According to r²SCAN+rVV10, Mn replacing Sb (Mn_Sb) in Sb2SnTe4 (space group R-3m) (1 out of 8) (remark: doubtful: the moment doesn't fit the electron count, so bands are partly filled on this k-mesh) has a M_tot per cell of 4.667 Bohr magnetons and a maximum spin magnetic moment on a single atom of 4.513 Bohr magnetons.

According to DFT (r2SCAN), a neutral Fe-on-Ni antisite defect (Fe_Ni) in Fe2MnNi (space group P-6m2) (36-atom host supercell) (remark: doubtful: two programs disagree under PBEsol) has a M_tot per cell of 91.03 Bohr magnetons.

According to CAM-B3LYP, Pt replacing Zn (Pt_Zn) in TeZn (1 out of 16) (remark: doubtful) has a M_tot per cell of 2 Bohr magnetons and a maximum spin magnetic moment on a single atom of 0.745 Bohr magnetons.

At the r²SCAN+D3(BJ) level, vanadium replacing S in O8RbS2Tl (space group R32) (1 out of 8) shows a M_tot per cell of 1 Bohr magnetons and a maximum spin magnetic moment on a single atom of 0.246 Bohr magnetons.

According to optB88-vdW, Ta replacing Mg (Ta_Mg) in cubic GeMg2 (1 out of 32) (remark: doubtful: the moment doesn't fit the electron count, so bands are partly filled on this k-mesh) has a M_tot per cell of 1.308 Bohr magnetons and a maximum spin magnetic moment on a single atom of 0.502 Bohr magnetons.

According to r²SCAN+D4, a neutral P vacancy defect (Vac_P) (site 1 of 3) in Al4As4B3P3 (space group R3m) (56-atom host supercell) (remark: doubtful) has a M_tot per cell of 1 Bohr magnetons.

At the TASK level, a neutral Sb vacancy defect (Vac_Sb) in BrSbSr2 (space group R-3m) (28-atom host supercell) (remark: doubtful) shows a M_tot per cell of 1.001 Bohr magnetons.

At the DFT (r2SCAN) level, Pb replacing Nb (Pb_Nb) in layered LiNbO2 (1 out of 8) (remark: doubtful: the moment doesn't fit the electron count, so bands are partly filled on this k-mesh) shows a M_tot per cell of 0.875 Bohr magnetons and a maximum spin magnetic moment on a single atom of 0.101 Bohr magnetons.

According to mTASK, S replacing N (S_N) (site 1 of 2) in Ba2BrCIN2 (space group Cm) (1 out of 8) has a M_tot per cell of 0.998 Bohr magnetons and a maximum spin magnetic moment on a single atom of 0.267 Bohr magnetons.

At the r²SCAN+D3(BJ) level, N substituting for O in K4IrO4 (space group C2/m) (1 in 16) shows a M_tot per cell of 9 Bohr magnetons and a maximum spin magnetic moment on a single atom of 1.354 Bohr magnetons.

According to r²SCAN+D3(BJ), Cd substituting for Ga in beta-GaS (space group P63/mmc) (1 in 16) (remark: doubtful: the moment doesn't fit the electron count, so bands are partly filled on this k-mesh) has a M_tot per cell of 0.570 Bohr magnetons and a maximum spin magnetic moment on a single atom of 0.065 Bohr magnetons.

At the DFT (r2SCAN) level, a neutral Mo vacancy defect (Vac_Mo) (next to 6 Te) in Mo3S4Te4W (space group P-6m2) (48-atom host supercell) (remark: doubtful) shows a M_tot per cell of 0.286 Bohr magnetons and a maximum spin magnetic moment on a single atom of 0.038 Bohr magnetons.